Simulation summary

1. Ta36Si14N50, amorphous phase, spin-degenerate, interatomic distances up to the covalent bond length sum rA + rB plus 0.45 Å: r²SCAN (remark: a learned potential made the glass) N_Ta-Si (mean number of Si around Ta) 1.72, average number of Ta neighbors around Ta 7.30